First-principles data

According to transition-state theory on rev-vdW-DF2//r2SCAN+rVV10, the reaction SiH2* → SiH* + H* (decomposition of an adsorbed fragment; the group's H moves to a surface Si atom that is two bonds from its site) bridging the two atoms of one dimer (Si and Si) on otherwise bare Si(001)-(2×1) strained −1.5% in plane (lateral cell area of 2.29 nm²) (remark: r2SCAN+rVV10 missed its lab check on barriers; the path was followed in a higher electronic state) has a log10 of the rate constant in s⁻¹ at 400 °C of 6.0, a log10 of the rate constant in s⁻¹ at 600 °C of 7.6, a log10 of the rate constant in s⁻¹ at 800 °C of 8.6 and a log10 of the rate constant in s⁻¹ at 1000 °C of 9.3.